Calculated properties

According to r2SCAN, Mg₃Ti₃In₂ (Amm2, no. 38) has a density of states at the Fermi level of 0.37 per eV per atom.
According to r2SCAN, Ca₂Pt₄CuAs₃ (P-4m2, no. 115) has a density of states at the Fermi level of 0.43 per eV per atom.
According to r2SCAN, Zr₅Al₃S (P6₃/mcm, no. 193) has a density of states at the Fermi level of 0.57 per eV per atom.
According to r2SCAN, Ti₄Co₅In (P4/mmm, no. 123) has a density of states at the Fermi level of 0.44 per eV per atom.
At the r2SCAN level, Sr₂RhAu (P2₁/m, no. 11) shows a density of states at the Fermi level of 0.29 per eV per atom.
At the r2SCAN level, InCrZrS3 (Cmcm) shows a density of states at the Fermi level of 0.24 per eV per atom.
According to r2SCAN, YTi₂Ru₃ (P4/mmm, no. 123) has a density of states at the Fermi level of 0.32 per eV per atom.
At the r2SCAN level, ScPt₂Si₂ (C2/m, no. 12) shows a density of states at the Fermi level of 0.31 per eV per atom.